Computed values

1. Ta5NbW [Cm, No. 8]: PET-OMAD-S (machine-learned potential) Hill shear modulus 35.78 GPa, VRH-averaged elastic modulus E 100.7 GPa, largest normal-mode wavenumber at the simulation cell's Brillouin-zone center 186.8 cm⁻¹, mixing energy relative to Ta6W and Nb6W in the C2/m structure -4.219 meV/atom, Voigt-Reuss-Hill Poisson ratio ν_VRH 0.407, longitudinal wave speed c_L in a polycrystal 3.760 km/s